Compound & Space group & measured & Functional & Electronic dielectric permittivity ε$_{el}$ (r2SCAN meta-GGA) \\
\hline
rhombohedral barium zirconium borate (BaZr(BO$_{3}$)$_{2}$) & R$\bar{3}$ & - & DFT (r2SCAN) & 3.27 \\
orthorhombic gallium aluminum nitride (GaAl$_{2}$N$_{3}$) & Cmc2$_{1}$ & - & DFT (r2SCAN) & 4.57 \\
tetragonal Ag$_{2}$BeSiSe$_{4}$ & I$\bar{4}$ & - & DFT (r2SCAN) & 6.91 \\
aluminum antimonide (AlSb) & - & electronic permittivity = 10.24 (zincblende, from refractive index) & DFT (r2SCAN) & 10.15 \\